First-principles data

HSE12s predicts that a neutral Ba interstitial in Ba3TaSn2O9 in P4/mmm (30-atom cell) has a DOS within ~0.4 eV of EF of 0.158 states/eV per atom. DFT-r2SCAN gives the (100) surface of Cd4SSe2Te in I-42m (12.2 Å film) (remark: doubtful: the cell's symmetry or starting geometry may have kept it from a lower structure) an ionization potential (IP) of 4.93 eV. DFT-PBEsol gives MoPt3Cu2 in P4/mmm (remark: without LO-TO splitting) a highest phonon wavenumber at q = 0 (without LO–TO splitting) of 239 cm⁻¹. MACE-MPA-0 (machine-learned potential) predicts that rhombohedral Pb2Ta15O32 in R-3, #148 has a maximum zone-centre vibrational frequency of the computational cell of 864.9 cm⁻¹. DFT-HSE06 predicts that a neutral Sb-on-In antisite (site 1 of 6) in In6P2AsSb3 in Pm (24-atom cell) has a computed highest occupied to lowest unoccupied eigenvalue gap of 0.000 eV. SOGGA gives a Mg-on-In substitution (site 1 of 3) in rhombohedral In3GaAl3P7 in R3m, #160 (1 out of 9) a substitution energy E_sub of 0.19 eV. MS1 gives a neutral Pd vacancy in L12 YPd3 (supercell size: 32 atoms) a DOS within ~0.4 eV of EF of 0.596 states/eV per atom. DFT-HSE06 predicts that a Si-on-Al substitution (site 5 of 7) in monoclinic ordered Ga0.125Al0.875P0.875As0.125 in Cm, #8 (x_Si = 14.3%) (remark: doubtful) has a computed maximum bandgap in the neighbourhood of the Fermi energy of 1.500 eV. r2SCAN+SOC predicts that the (10-10) surface of Zr6CN2 in P-31m (9.8 Å film) (remark: doubtful: it includes the strain energy of another functional's geometry) has a surface energy per unit area of 2.00 J/m^2. r2SCAN+rVV10 gives a Fe-on-Pt substitution in cubic Li2PtH6 in Fm-3m, #225 (1 out of 8) a total spin moment ms of the cell of 2 μB and a largest on-site spin moment of 1.778 μB. DFT-HSE06 predicts that rhombohedral Nb2Mo3 in R-3m, #166 has a computed energy gap of 0.00 eV. DFT-HSE06 predicts that the orthorhombic TlF3 (010) surface in Pnma, #62 (10.6 Å thick film) has an ionization potential (IP) of 11.08 eV. vdW-DF3-opt2 gives a sheet of Pt3Se4Te2 in Cm (2 layers) (remark: doubtful) an ionization potential (IP) of 4.51 eV. DFT-PBEsol gives tetragonal CsAuS2 in P4/mbm, #127 a bulk modulus B of 26 GPa. WC gives a (001) thin film of LaSn (roughly 13 Å in thickness, outermost La sites occupied by Ba) a DOS within ~0.2 eV of EF of 0.878 states/eV per atom. DFT-HSE06 predicts that a Zr-on-Ti substitution in trigonal Ti2SnO6 in P-31m, #162 (1 out of 6) has a computed maximum bandgap in the neighbourhood of the Fermi energy of 3.481 eV and a computed highest occupied to lowest unoccupied eigenvalue gap of 3.481 eV. DFT-HSE06 predicts that a Tl-on-Ga substitution (4-fold site) in orthorhombic Sr2Ni4Ga3Sn in C222, #21 (1 out of 9) has a DOS within ~0.4 eV of EF of 0.413 states/eV per atom. DFT-PBEsol predicts that the hexagonal K3Bi (0001) surface in P6_3/mmc, #194 (10.9 Å thick film) has a computed energy gap of 0.32 eV. DFT-r2SCAN predicts that a Mn-on-Mo substitution (site 1 of 2) in hexagonal Mo2Ir3Co3 in P-6m2, #187 (1 out of 6) has a lattice constant a of 5.353 Å, a c-axis length of 4.246 Å, an average of the 12 shortest interatomic distances from the doping site of 2.659 Å and a relative change in volume per atom of -0.589 %. OFR2 gives a neutral Fe-on-Zn antisite in cubic WFe4Zn in F-43m, #216 (supercell size: 24 atoms) a DOS within ~0.4 eV of EF of 0.784 states/eV per atom, a spin polarization near the Fermi level of -1.56 %, a total spin moment ms of the cell of 29.37 μB and a largest on-site spin moment of 2.771 μB. DFT-r2SCAN gives a Ga-on-Zn substitution in tetragonal Pt9CuZn2 in P4/mmm, #123 (1 out of 8) a lattice constant a of 3.888 Å, a c-axis length of 11.64 Å, an average of the 12 shortest interatomic distances from the doping site of 2.749 Å and a relative change in volume per atom of 0.108 %. DFT-PBEsol gives NbCoPtAl in F222 a bulk modulus B of 209 GPa. r2SCAN+rVV10 predicts that Fe substituting for Pt in HfPtSi in Pnma (1 in 8) (remark: doubtful: it includes the strain energy of another functional's geometry) has a substitution energy E_sub of 1.52 eV. DFT-r2SCAN predicts that a (110) thin film of Ca3Mg2Al (roughly 11 Å in thickness, outermost Ca sites occupied by Sr) has a computed energy gap of 0.00 eV.